DFT results

CuMgO₄Zn₂ in P3m1, #156 was studied in SevenNet-l3i5 (machine-learned potential), where its formation enthalpy equals -1.45 eV/atom. Within optB88-vdW, GaInO₃ in C2/m, #12 (remark: doubtful: it includes the strain energy of another functional's geometry) is found to have a formation enthalpy of -1.84 eV/atom. Within DFT-PBE, SnSiO4 in F222 is found to have a calculated energy band gap of 2.51 eV. Within PBE0@PBE, a two-dimensional structure of Se₆SnTe₂W₃ (remark: doubtful: the step to a band edge, which was taken from another method's bands, may not hold here) is found to have an electron affinity (EA) of 4.19 eV.